DFT results

Task: estimate the rev-vdW-DF2 result for an ordered monolayer of the phosphonic acid C6H2F5O3P (R-PO(OH)2 → RPO3H* + ½ H2, R = pentafluorophenyl) on clean Mo(110) single-crystal surface (2.86 molecules/nm², 1 per cell) (remark: this kind of calculation missed its lab check; such tilts were far too large).
Answer: tail-group tilt (from surface normal) 39 degrees

Q: What does rev-vdW-DF2 give for an ordered monolayer of the phosphonic acid C10H6F17O3P (R-PO(OH)2 → RPO3H* + H*, R = 1H,1H,2H,2H-perfluorodecyl, H* on a surface anion) on clean AlN(101̄0) surface (3.24 molecules/nm², 1 per cell) (remark: this kind of calculation missed its lab check; such tilts were far too large; protons moved, so the layer isn't quite the equation's product)?
A: The tail-group tilt (from surface normal) is 39 degrees.

Task: estimate the rev-vdW-DF2 result for an ordered monolayer of the thiol C11H22S (R-SH → RS* + ½ H2, R = undec-10-enyl) on clean Co(0001) single-crystal surface (4.76 molecules/nm², 1 per cell) (remark: this kind of calculation missed its lab check; such tilts were far too large).
Answer: tail-group tilt (from surface normal) 34 degrees

Q: What does rev-vdW-DF2 give for an ordered monolayer of the phosphonic acid C8H19O3P (R-PO(OH)2 → RPO3H* + ½ H2, R = octyl) on bare Al(111) (3.63 molecules per nm², 1 per cell) (remark: this kind of calculation missed its lab check; such tilts were far too large)?
A: The tail-group tilt (from surface normal) is 53 degrees.

Task: estimate the rev-vdW-DF2 result for an ordered monolayer of the carboxylic acid C7H6O2 (R-COOH → RCOO* + ½ H2, R = phenyl) on clean θ-TaN(0001) (Ta-terminated) (3.36 molecules/nm², 1 per cell) (remark: this kind of calculation missed its lab check; such tilts were far too large; a carboxylate has bent over, and binds through its carbon too).
Answer: tail-group tilt (from surface normal) 28 degrees

Task: estimate the rev-vdW-DF2 result for an ordered monolayer of the amine C12H27N (R-NH2 → RNH2*, R = dodecyl) on bare (001)-oriented monoclinic ZrO₂ surface (3.73 molecules/nm², 1 per cell) (remark: this kind of calculation missed its lab check; such tilts were far too large).
Answer: tail-group tilt (from surface normal) 49 degrees

Task: estimate the rev-vdW-DF2 result for an ordered monolayer of the amine C18H39N (R-NH2 → RNH2*, R = octadecyl) on clean ZrN(100) surface (4.77 molecules/nm², 1 per cell) (remark: this kind of calculation missed its lab check; such tilts were far too large).
Answer: tail-group tilt (from surface normal) 28 degrees

Task: estimate the rev-vdW-DF2 result for an ordered monolayer of the carboxylic acid C11H5F17O2 (R-COOH → RCOO* + ½ H2, R = 1H,1H,2H,2H-perfluorodecyl) on clean Pd(111) single-crystal surface (2.54 molecules/nm², 1 per cell) (remark: this kind of calculation missed its lab check; r2SCAN+rVV10's magnetism here may be an artefact; such tilts were far too large; without spin, though the layer may be magnetic).
Answer: tail-group tilt (from surface normal) 50 degrees

Task: estimate the rev-vdW-DF2 result for an ordered monolayer of the alcohol C10H5F17O (R-OH → RO* + ½ H2, R = 1H,1H,2H,2H-perfluorodecyl) on clean Rh(111) single-crystal surface (2.3 molecules/nm², 1 per cell) (remark: this kind of calculation missed its lab check; such tilts were far too large).
Answer: tail-group tilt (from surface normal) 55 degrees

Task: estimate the rev-vdW-DF2 result for an ordered monolayer of the carboxylic acid C12H24O3 (R-COOH → RCOO* + H*, R = 11-hydroxyundecyl, H* on a surface anion) on bare (001)-oriented monoclinic HfO₂ surface (3.79 molecules/nm², 1 per cell) (remark: this kind of calculation missed its lab check; such tilts were far too large; includes a rearrangement of the surface).
Answer: tail-group tilt (from surface normal) 50 degrees

Q: What does rev-vdW-DF2 give for an ordered monolayer of the phosphonic acid C6H6F9O3P (R-PO(OH)2 → RPO3H* + ½ H2, R = 1H,1H,2H,2H-perfluorohexyl) on bare RuAl(110) (2.66 molecules per nm², 1 per cell) (remark: this kind of calculation missed its lab check; r2SCAN+rVV10's magnetism here may be an artefact; such tilts were far too large)?
A: The tail-group tilt (from surface normal) is 57 degrees.

Q: What does rev-vdW-DF2 give for an ordered monolayer of the sulfonic acid C10H5F17O3S (R-SO3H → RSO3* + H*, R = 1H,1H,2H,2H-perfluorodecyl, H* on a surface anion) on clean rutile GeO₂ (110) surface (2.8 molecules/nm², 1 per cell) (remark: this kind of calculation missed its lab check; sensitive to the slab's thickness; such tilts were far too large)?
A: The tail-group tilt (from surface normal) is 46 degrees.